Computed values

UOsB₄ in Cmmm; r²SCAN; largest atomic moment 1.52 μB; magnetisation 0.00 T; size of the spin polarisation at Fermi level 0.0 %; lead of parallel spins over the best other order -8 meV per magnetic atom
Co₂NbSi in I4/mmm, spin-paired calculation; r²SCAN; volume 12.3 Å³/atom
ZrVW₈ in P4/n; PBE; density 16.42 g/cm³; energy above competing phases 89 meV/atom; cohesive energy 7.86 eV/atom; states at Fermi level 0.47 per eV per atom
Mn₂Ge in P6₃/mmc, transition: Néel; PBE force theorem; Curie-Weiss temperature by the force theorem -202 K
Cr₂O₃ in R-3c, transition: Néel; r²SCAN+U fit to orders, Monte Carlo; Néel temperature by the fit to orders 203 K [observed: Néel temperature 307 K (corundum)]
NiMn₂Se₄ in Fd-3m; r²SCAN; calculated band gap 0.00 eV
Rb₂SbF₅ in Cmcm; PBE; magnetic moment 0.00 μB/atom
Co(VO)₂(PO₄)₂·4H₂O in I4/m; r²SCAN+U; formation energy -1.82 eV/atom
Sr₃Nb₂O₈ in R-3m; PBE; density 4.56 g/cm³; energy above competing phases 30 meV/atom; cohesive energy 6.27 eV/atom
LiTc in P-6m2; r²SCAN; density 6.19 g/cm³; energy above competing phases 287 meV/atom; cohesive energy 3.63 eV/atom; states at Fermi level 0.68 per eV per atom
Pd2Pb13Bi2 in I4/m; r²SCAN; formation energy -0.05 eV/atom
ferberite (FeWO₄); r²SCAN+U; density 7.45 g/cm³; energy above competing phases -83 meV/atom [observed: density 7.52 g/cm³ (ferberite, monoclinic, X-ray)]